Calculated properties

1. boron nitride (space group F4̄3m, #216), recoil event initiated on the boron sublattice, E_recoil = 74 eV, single run, T = 0 K, N = 184 atoms, CN = 4 (N), PKA direction [0.34 0.92 -1], 49° off the PKA→N bond vector, impact parameter b = 0.6 Å to B 2.5 Å ahead: PBEsol on r2SCAN geometries (remark: not checked against measurements) stored defect energy after relaxation 14.04 eV